At the PBEsol level, the surface step with line direction [0001] on the (10$\bar{1}$0) plane of Co (cobalt) (P6$_{3}$/mmc) ((4$\bar{1}$$\bar{3}$0) vicinal slab, no reconstruction, step height 1 layer, terrace width 8.6 Å, short first interlayer spacing on the terrace, second-lowest-energy step-edge termination (PBEsol), minimum coordination number 5 at Co, evaluated at the Co site of coordination number 5 within 2.92 Å) shows a displacement u$_{⊥}$ from the bulk lattice site (normal to the vicinal plane, positive outwards) of -0.21 Å, an average bond length change relative to bulk of -4.0 %, a centre of the occupied d band (ε$_{d}$ − E$_{F}$) of -1.98 eV and an on-site magnetic moment m of 1.90 Bohr magnetons.
According to r2SCAN, the (211) face of TiC (titanium carbide) (Fm$\bar{3}$m) (15.9 Å slab, relaxed in the 1×1 cell, a cut that shares one atomic plane's atoms between the two sides, with C outermost on one side and Ti on the other, on the side cut with Ti outermost, for the C atom 1.54 Å below the outermost atom) (remark: may depend on the slab's thickness; r2SCAN probably overstates the clean faces' magnetism; the clean faces are a reconstruction, which may need heat to form) has an outward displacement from the ideal bulk position of 0.06 Å, a magnitude of the lateral shift from the unrelaxed bulk position of 0.01 Å, a Bader charge of -2.00 e, a minimum C-Ti distance of 2.055 Å and an on-site magnetic moment m of 0.05 Bohr magnetons.
According to r2SCAN, the (100) face of SiC (silicon carbide) (F$\bar{4}$3m) (C atom 1.14 Å below the top atom on the C termination, 19.6 Å thick (1×1) slab with opposite Si and C terminations, cut between layers 1.09 Å apart and relaxed) (remark: may depend on the slab's thickness) has an outward displacement from the ideal bulk position of -0.83 Å, a magnitude of the lateral shift from the unrelaxed bulk position of 2.18 Å, a Bader charge of -1.24 e and a closest C–C separation of 1.343 Å.
At the r2SCAN level, the (11$\bar{2}$1) face of Si$_{3}$N$_{4}$ (silicon nitride) (P6$_{3}$/m) (β-Si3N4-type structure, 13.8 Å slab, relaxed in the 1×1 cell, a corrugated cut whose sides interlock by 0.52 Å, with Si outermost on both sides, for the N atom 0.60 Å below the outermost atom) (remark: a lower structure may be missing; may depend on the slab's thickness) shows an outward displacement from the ideal bulk position of -0.07 Å, a magnitude of the lateral shift from the unrelaxed bulk position of 0.82 Å, a Bader charge of -2.26 e and a minimum N-Si distance of 1.683 Å.
According to r2SCAN, the (10$\bar{1}$1) face of TaN (tantalum nitride) (P$\bar{6}$m2) (WC-type structure, 17.2 Å slab relaxed in a 1×1 surface cell, cleaved between planes 1.59 Å apart, Ta-terminated on one side and N-terminated on the other, on the N-terminated face, for the N atom 1.82 Å below the topmost atom) (remark: r2SCAN probably overstates the clean faces' magnetism) has an outward displacement from the ideal bulk position of 0.00 Å, a magnitude of the lateral shift from the unrelaxed bulk position of 0.00 Å, a Bader charge of -1.63 e, a minimum N-Ta distance of 2.226 Å and an on-site magnetic moment m of 0.00 Bohr magnetons.
At the r2SCAN level, a (100)-oriented CuPd surface (Pm$\bar{3}$m) (slab thickness 17.9 Å, 1×1 cell, relaxed, interplanar spacing at the cleavage plane 1.49 Å, terminations Cu and Pd, Pd side, outermost Pd site) shows an outward displacement from the ideal bulk position of -0.05 Å, a magnitude of the lateral shift from the unrelaxed bulk position of 0.00 Å, a Bader charge of -0.17 e and a minimum Pd-Cu distance of 2.562 Å.
At the r2SCAN level, a (111)-oriented Pt$_{3}$Ti surface (Pm$\bar{3}$m) (L1₂, 15.8 Å slab, relaxed 1×1 cell, cleaved between planes 2.26 Å apart, mixed Pt–Ti termination on both faces, Pt atom 2.30 Å below the top atom) shows an outward displacement from the ideal bulk position of -0.02 Å, a magnitude of the lateral shift from the unrelaxed bulk position of 0.01 Å, a Bader charge of -0.55 e and a minimum Pt-Ti distance of 2.689 Å.